near-interface V_As in a pseudomorphic Al0.25Ga0.75As/GaAs(001) heterostructure, 9.2 Å into the GaAs from interface 1, at a site bonded to 4 Ga by HSE06 hybrid DFT (remark: one site in one model; a metastable level; the defect moves or rebonds away from this site; not converged with the cell's size; this method missed its lab check) => transition level above valence band of Al0.25Ga0.75As (-2/-3) 0.86 eV, transition level below conduction band of Al0.25Ga0.75As (-2/-3) 0.71 eV